Calculated properties

formula, space group, method, calculated bandgap energy [eV]
PdSCl₄, C2/c, HSE06, 1.3
Cs₂AgPu₃O₁₂, R3̄m, HSE06, 2.0
Ba₄TiP₄, P4₂/nmc, HSE06, 1.3
C₁₈H₁₈N₄O₈S₂Zn, P1̄, HSE06, 3.5
Ca(NH₃)₂Cl₂, Imma, HSE06, 6.5
V2O3F, Amm2, HSE06, 2.0
Li4AuI5, R3m, r²SCAN+rVV10, 1.4
K₂NpTaO₆, Fm3̄m, HSE06, 2.7